Task: estimate the HSE06 result for the N_O–V_Zn center in zinc oxide (N↑ − N↓ equivalent to 1 μB at q = 0 and 2 μB at q = -1, higher-lying local minimum at q = 0) (remark: one charge is never the lowest (negative U); may be a broken-symmetry spin state; from an extrapolated curve; such barriers missed their lab check, and real ones can be far lower).
Answer: height of the crossing point above the initial-state minimum in the configuration coordinate diagram, hole capture at q = -1 0.03 eV

Q: What does r²SCAN give for a Sc_La center in hexagonal lanthana (space group P-3m1) (M_tot = 1 μ_B at q = +1, M_tot = 0 μ_B at q = 0) (remark: one charge would lose its carrier to a band; the host also self-traps holes; from an extrapolated curve; such barriers missed their lab check, and real ones can be far lower)?
A: The height of the crossing point above the initial-state minimum in the configuration coordinate diagram, hole capture at q = 0 is 0.15 eV and the ΔE_b for h⁺ capture (Marcus), initial charge state 0 is 0.17 eV.

Task: estimate the HSE06 result for the Si_C–V_C center in 4H-silicon carbide (hk configuration on the C sublattice, M = 1 μB (q = +1) and 0 μB (q = 0), metastable geometry in the +1 charge state) (remark: such barriers missed their lab check, and real ones can be far lower).
Answer: electron capture barrier E_b (classical, CCD, initial charge state q = +1) 1.27 eV, Marcus activation energy for electron capture by the defect in charge state +1 0.76 eV and ΔE_b for h⁺ capture (Marcus), initial charge state 0 0.21 eV

Task: estimate the DD-r²SCAN result for N on O's site next to a vacancy of O in alpha-Al2O3 (space group R-3c) (net spin 0 μB at charge +3 and 1 μB at charge +2, in a metastable form at charge +3) (remark: a lower electronic state was found; the carrier changes its orbital on the way; one vibration describes it poorly; such barriers missed their lab check, and real ones can be far lower).
Answer: height of the crossing point above the initial-state minimum in the configuration coordinate diagram, hole capture at q = +2 0.19 eV

Q: What does DD-r²SCAN give for Mn on Ti's site in rutile TiO2 (space group P42/mnm) (net spin 4 μB at charge -1 and 5 μB at charge -2) (remark: depends on the cell's size; from an extrapolated curve; such barriers missed their lab check, and real ones can be far lower)?
A: The electron capture barrier E_b (classical, CCD, initial charge state q = -1) is 0.00 eV and the Marcus activation energy for electron capture by the defect in charge state -1 is 0.00 eV.

Q: What does HISS give for Zr on Si's site next to Zr on Si's site in alpha-quartz SiO2 (space group P3221) (net spin 1 μB at charge +1 and 0 μB at charge 0) (remark: it has rearranged away from the named sites; the pair isn't bound at some charges; one vibration describes it poorly; such barriers missed their lab check, and real ones can be far lower)?
A: The height of the crossing point above the initial-state minimum in the configuration coordinate diagram, hole capture at q = 0 is 0.11 eV.

Task: estimate the HISS result for the Fe_Ga–V_Ga center in gallium nitride (M_tot = 3 μ_B at q = +1, M_tot = 2 μ_B at q = 0) (remark: the spin is unsure; may be a broken-symmetry spin state; the carrier changes its orbital on the way; such barriers missed their lab check, and real ones can be far lower).
Answer: height of the crossing point above the initial-state minimum in the configuration coordinate diagram, hole capture at q = 0 0.11 eV and ΔE_b for h⁺ capture (Marcus), initial charge state 0 0.15 eV

Task: estimate the r²SCAN result for a Re_Al center in aluminum nitride (N↑ − N↓ equivalent to 4 μB at q = 0 and 5 μB at q = -1, higher-lying local minimum at q = 0) (remark: from an extrapolated curve; such barriers missed their lab check, and real ones can be far lower).
Answer: height of the crossing point above the initial-state minimum in the configuration coordinate diagram, hole capture at q = -1 2.15 eV